DFT results

one-shot HSE06 on r²SCAN+rVV10 orbitals and geometries predicts that an unsupported 5-cation-layer HfO2 (101) slab cleaved from the tetragonal P42/nmc phase (indexing cell 3.6 × 3.6 × 5.2 Å, biaxial strain: -1.5%, adsorbates: none) (remark: this method missed its lab check; the k-mesh can miss a band edge) has an ionisation energy (from the bulk band edge, mean of both faces) of 8.46 eV. one-shot HSE06 on r²SCAN+rVV10 orbitals and geometries predicts that an unsupported 6-cation-layer Hf0.5Zr0.5O2 (-111) slab cleaved from the monoclinic P21/c phase (Hf and Zr in alternate planes, bare, doped with 2 Gd for Hf and 1 O vacancy per 44 Å² cell, dopants in the outermost cation layer) (remark: not checked against measurements; the k-mesh can miss a band edge; 4f levels left out) has an ionisation energy (face near the dopants) of 6.42 eV, an ionisation energy (far face) of 7.59 eV, an electron affinity (face near the dopants) of 1.46 eV, an electron affinity (far face) of 2.63 eV and a calculated band gap (counting any surface states) of 5.0 eV. one-shot HSE06 on r²SCAN+rVV10 orbitals and geometries predicts that a free-standing ZrO2 slab (parent phase: antipolar orthorhombic Pbca, orientation: (100), cation layers: 6) (top and bottom surfaces each with 4 H2O added per 27 Å², Miller indices of the 10.1 × 5.3 × 5.1 Å cell) (remark: this method missed its lab check; some molecules are loosely bound and turn easily; sensitive to the arrangement of H; the k-mesh can miss a band edge) has an ionisation energy (from the bulk band edge, mean of both faces) of 8.70 eV. r²SCAN+rVV10 gives an unsupported 3-cation-layer Hf0.5Zr0.5O2 (111) slab cleaved from the monoclinic P21/c phase (Hf/Zr/Hf/Zr plane sequence, 4 O replaced per side per 49 Å² cell, with 2 F for every O removed) (remark: the same calculation in HSE06 missed its lab check; the k-mesh can miss a band edge) an ionisation energy (from the bulk band edge, mean of both faces) of 9.93 eV. r²SCAN+rVV10 predicts that an unsupported (112) thin film of I41/amd anatase TiO2 with a thickness of 6 metal-atom layers (H2O uptake: 1 per 29 Å² per face) (remark: the same calculation in HSE06 missed its lab check; sensitive to the arrangement of H; the k-mesh can miss a band edge) has an ionisation energy (from the bulk band edge, mean of both faces) of 7.34 eV.